First-principles data

Compound; Space group; Functional; Result; expt.
NbSn6Y6Zr3; No. 149; r2SCAN; "ρ 6.59 g/cm3; formation energy ΔEcp relative to the most competing phases 37 meV per atom; cohesive energy of the solid 4.95 eV/atom; D(EF) 0.60 per eV per atom"; -
Ag2N5Ta6; No. 164; LDA; "ρ 14.71 g/cm3; formation energy ΔEcp relative to the most competing phases 138 meV per atom; D(EF) 0.20 per eV per atom"; -
AlO6Sc2Y; No. 36; r2SCAN; "ρ 4.32 g/cm3; formation energy ΔEcp relative to the most competing phases 85 meV per atom; cohesive energy of the solid 6.95 eV/atom"; -
LuTe2; No. 164; rev-vdW-DF2; "ρ 7.39 g/cm3; formation energy ΔEcp relative to the most competing phases 162 meV per atom; D(EF) 0.76 per eV per atom"; -
Mg5Hf13N16; P2/m; r2SCAN; "ρ 10.78 g/cm3; formation energy ΔEcp relative to the most competing phases 47 meV per atom; cohesive energy of the solid 6.63 eV/atom; D(EF) 0.15 per eV per atom"; -
Be2Hf; No. 191; r2SCAN; "ρ 8.34 g/cm3; formation energy ΔEcp relative to the most competing phases 2 meV per atom; cohesive energy of the solid 4.88 eV/atom; D(EF) 0.49 per eV per atom"; density 8.322 g/cm³ (X-ray density)
AsIn2O8V; No. 51; r2SCAN; "ρ 5.02 g/cm3; formation energy ΔEcp relative to the most competing phases 7 meV per atom; cohesive energy of the solid 4.86 eV/atom"; -
ErNi4B; P6/mmm; r2SCAN; "ρ 9.57 g/cm3; formation energy ΔEcp relative to the most competing phases -22 meV per atom; D(EF) 0.37 per eV per atom"; -
RbTe2Ti; No. 166; PBEsol; "ρ 5.36 g/cm3; formation energy ΔEcp relative to the most competing phases 72 meV per atom; D(EF) 0.27 per eV per atom"; -
MgV2O6; Pbca; r²SCAN+U; "ρ 3.05 g/cm3; formation energy ΔEcp relative to the most competing phases -8 meV per atom"; -
HgRb2Se2; No. 139; r²SCAN+rVV10; "ρ 4.30 g/cm3; formation energy ΔEcp relative to the most competing phases 30 meV per atom; cohesive energy of the solid 2.53 eV/atom"; -
half-Heusler PdSbSc; -; r2SCAN; "ρ 7.11 g/cm3; formation energy ΔEcp relative to the most competing phases -202 meV per atom; cohesive energy of the solid 4.70 eV/atom"; -
α-manganese monoarsenide; No. 194; r2SCAN; "ρ 6.20 g/cm3; formation energy ΔEcp relative to the most competing phases -66 meV per atom; cohesive energy of the solid 3.49 eV/atom; D(EF) 0.40 per eV per atom"; density 6.2 g/cm³ (hexagonal, X-ray diffraction)
BaLa8; No. 12; r²SCAN+rVV10; "ρ 5.95 g/cm3; formation energy ΔEcp relative to the most competing phases 36 meV per atom; cohesive energy of the solid 3.99 eV/atom; D(EF) 1.11 per eV per atom"; -
IrSn3; No. 64; r2SCAN; "ρ 10.38 g/cm3; formation energy ΔEcp relative to the most competing phases 54 meV per atom; cohesive energy of the solid 4.40 eV/atom; D(EF) 0.29 per eV per atom"; -
B6ErHoOs; No. 55; LDA; "ρ 10.75 g/cm3; formation energy ΔEcp relative to the most competing phases -7 meV per atom; D(EF) 0.08 per eV per atom"; -
smithsonite (zinc(II) carbonate); No. 167; r²SCAN+rVV10; "ρ 4.51 g/cm3; formation energy ΔEcp relative to the most competing phases -127 meV per atom; cohesive energy of the solid 5.19 eV/atom"; density 4.43 g/cm³ (calcite type)
L21 Co2MnSb; -; r2SCAN; "ρ 9.18 g/cm3; formation energy ΔEcp relative to the most competing phases -9 meV per atom; cohesive energy of the solid 3.97 eV/atom; D(EF) 0.20 per eV per atom"; -
Ge3LaTi; No. 194; r2SCAN; "ρ 6.58 g/cm3; formation energy ΔEcp relative to the most competing phases -55 meV per atom; cohesive energy of the solid 4.83 eV/atom; D(EF) 0.25 per eV per atom"; -
antifluorite dicalcium silicide; -; r2SCAN; "ρ 1.96 g/cm3; formation energy ΔEcp relative to the most competing phases -44 meV per atom; cohesive energy of the solid 3.50 eV/atom"; Ca2Si (Pnma): density 2.12 g/cm³ (X-ray)
LaSe3Tm; No. 63; r²SCAN+rVV10; "ρ 6.78 g/cm3; formation energy ΔEcp relative to the most competing phases -8 meV per atom"; -
Al3GaTe6; No. 6; r²SCAN+rVV10; "ρ 4.60 g/cm3; formation energy ΔEcp relative to the most competing phases 36 meV per atom; cohesive energy of the solid 3.38 eV/atom"; -
C6Ca2Pd; No. 187; r2SCAN; "ρ 3.31 g/cm3; formation energy ΔEcp relative to the most competing phases 77 meV per atom; cohesive energy of the solid 6.15 eV/atom; D(EF) 0.31 per eV per atom"; -
B-type thulium monosilicate; -; HSE06; "ρ 7.17 g/cm3; formation energy ΔEcp relative to the most competing phases -23 meV per atom"; -